| Crystal | Case | Method | Remark | Result |
|---|---|---|---|---|
| monoclinic HfO2(001) after fluorination, with 7.6 F atoms/nm² in bridge sites | Cl atom (in ClF2; bonded to 2 F, and to O of the surface) of reacted ClF3 (split into ClF2 (on O) and F (on Hf)), coverage 0.95 × 10¹⁴ cm⁻² | r²SCAN ΔSCF on r²SCAN+rVV10 geometries | not checked against measurements; one of several forms of this termination; the surface is metastable, as it has a lower form; other products may be lower; less sure, as electrons probably drifted into a level that the hole pulls down | ΔE_B(Cl 2p3/2) relative to Cl bound to 3 F in ClF3(g) -2.57 eV; electronic relaxation part of the chlorine 2p3/2 XPS shift, referenced to Cl attached to 3 F in ClF3 vapour -2.25 eV |
| pristine GaAs (110) facet | Cl atom (in Cl3Si; bonded to Si; one of 6 alike) of the adsorbed product of the step Si2Cl6 → SiCl3* + SiCl3* (SiCl3 = trichlorosilyl), coverage 0.74 × 10¹⁴ cm⁻² | r²SCAN ΔSCF on r²SCAN+rVV10 geometries | not checked against measurements; the product may have lower forms | Cl 2p3/2 binding energy shift relative to Cl bonded to Si in gas-phase Si2Cl6 -2.15 eV; ΔBE_initial(Cl 2p3/2) vs. Cl bonded to Si in Si2Cl6(g) -0.20 eV; Cl 2p3/2 core-level shift minus its initial-state part, relative to Cl bonded to Si in gas-phase Si2Cl6 -1.95 eV |
| pristine GaN (10-10) facet | Cl atom (in Cl3Si; bonded to Si; one of 2 alike) of reacted SiCl4 (split into Cl3Si (on Ga and N) and Cl (on Ga)), coverage 1.01 × 10¹⁴ cm⁻² | r²SCAN ΔSCF on r²SCAN+rVV10 geometries | not checked against measurements; other products may be lower | Cl 2p3/2 binding energy shift relative to Cl bonded to Si in gas-phase SiCl4 -1.74 eV; ΔBE_initial(Cl 2p3/2) vs. Cl bonded to Si in SiCl4(g) -0.37 eV; Cl 2p3/2 core-level shift minus its initial-state part, relative to Cl bonded to Si in gas-phase SiCl4 -1.37 eV |
| ZnO(0001) (wurtzite, hydroxylated, 5.6 bridging OH/nm²) | Cl atom (in Cl5Si2; bonded to Si; one of 5 alike) of reacted Si2Cl6 (split into Cl5Si2 (on O) and Cl (on Zn)), coverage 0.92 × 10¹⁴ cm⁻² | r²SCAN ΔSCF on r²SCAN+rVV10 geometries | not checked against measurements; the slab has an unscreened polarization field; other products may be lower | Cl 2p3/2 binding energy shift relative to Cl bonded to Si in gas-phase Si2Cl6 -2.55 eV; ΔBE_initial(Cl 2p3/2) vs. Cl bonded to Si in Si2Cl6(g) -1.64 eV; Cl 2p3/2 core-level shift minus its initial-state part, relative to Cl bonded to Si in gas-phase Si2Cl6 -0.91 eV |
| pristine Cu(111) | Cl atom (in AlCl2; bonded to Al) of the adsorbed product of the step AlCl3 → AlCl2* + Cl*, coverage 1.14 × 10¹⁴ cm⁻² | r²SCAN ΔSCF on r²SCAN+rVV10 geometries | not checked against measurements; the product may have lower forms | Cl 2p3/2 BE shift (after adding the work function of the surface without adsorbates, reference: Cl attached to Al in AlCl3 vapor) -2.96 eV; Cl 2p3/2 BE shift, initial-state part (adsorbate-free surface WF added, reference: Cl bonded to Al in gas-phase AlCl3) -0.75 eV; Cl 2p3/2 BE shift due to final-state effects, referenced to Cl bound to Al in AlCl3 vapor (WF of the adsorbate-free surface added to the BE) -2.21 eV |
| pristine Rh(111) | Cl atom (bonded to W, and to 2 Rh of the surface; one of 2 alike) of intact adsorbed WCl5, coverage 1.01 × 10¹⁴ cm⁻² | RPBE ΔSCF on r²SCAN+rVV10 geometries | not checked against measurements; includes a rearrangement of the slab; may be in another magnetic state; at best metastable, as a reacted form is lower | Cl 2p3/2 BE shift (after adding the work function of the surface without adsorbates, reference: Cl attached to H in HCl vapor) -3.72 eV |